Calculated properties

Within PBEsol ΔSCF on r2SCAN+rVV10 geometries, a surface Ge atom (bonded to 3 Ge, and to N of the adsorbate; 0.1 Å above the adsorbate-free surface's top heavy atom) beside the adsorbed product of the step Ge-H* + SiH3(NiPr2) → Ge-NiPr2* + SiH4 on hydrogen-passivated Ge(100)-2×1 surface with a single H on every dimer atom (adsorbed at an areal density of 0.78/nm²) (remark: a 3p hole stands in for the 3d one; the product may have lower forms) is found to have a core-level Ge 3d5/2 binding energy (from the vacuum level of the adsorbate-free surface, calibrated to one measured line) of 34.00 eV and a core-level Ge 3d5/2 binding-energy shift (relative to the substrate's own line) of 0.29 eV.